Calculated properties

- a-SiO₂ with a surface OH coverage of 4.1 per nm², reaction AcOH → OAc* + H* (by O-H scission, opening one of the surface's Si-O bonds; AcOH = acetic acid), 1.45 nm² cell, gas at 10 Pa: transition-state theory on ωB97M-V//r2SCAN+rVV10 (remark: r2SCAN+rVV10 missed its lab check on sticking probabilities; a lower path may exist; one patch of a glass that a learned potential made; the product can fall back, so it assumes a further step that takes 1 s; the slab has a lower form; with estimated vibrations) log10 of the net rate per site in s⁻¹, ignoring competing reactions (150 °C) -7.5, log10 of the net rate per site in s⁻¹, ignoring competing reactions (250 °C) -6.4, log10 of the net rate per site in s⁻¹, ignoring competing reactions (350 °C) -7.0, log10 of the net rate per site in s⁻¹, ignoring competing reactions (450 °C) -8.0